Manganese substituting for iron (Mn_{Fe}) in monoclinic LiFeSi2O6 (C2/c, #15) (1 in 4) was studied in mBEEF (remark: not the ground state; doubtful: it includes the strain energy of another functional's geometry), where its substitution energy equals -0.99 eV.

Zinc substituting for indium (Zn_{In}) (site 4 of 4) in tetragonal Ca2LaIn9 (P4/mmm, #123) (1 in 18) was studied in PET-OMAD-S (machine-learned potential), where its substitution energy equals 0.45 eV.

Within HSE06, Al substituting for C (site 1 of 2) in Si6C (R3m) (1 in 8) (remark: doubtful: it includes the strain energy of another functional's geometry) is found to have a substitution energy of -0.73 eV.

Chlorine substituting for bromine (Cl_{Br}) in rhombohedral AcHBrI (R3m, #160) (1 in 7) was studied in PET-OMat-S+D3(BJ) (machine-learned potential), where its substitution energy equals -0.46 eV.